Simulation summary

rutile TiO₂ (P4₂/mnm), substitutional nickel impurity at the titanium site, charge -1, spin 1/2, about C2h symmetry by DD-PBE0 on HSE06 geometries => summed spin population Σρ(Ni) 0.88 electrons, summed spin population Σρ(O) 0.03 electrons, summed spin population Σρ(Ti) 0.10 electrons
baddeleyite (ZrO₂), substitutional nickel impurity at the zirconium site, charge 0, spin 1, about C1 symmetry by DD-PBE0 on HSE06 geometries (remark: a lower, rearranged state exists) => summed spin population Σρ(Ni) 0.98 electrons, summed spin population Σρ(O) 1.04 electrons, summed spin population Σρ(Zr) -0.01 electrons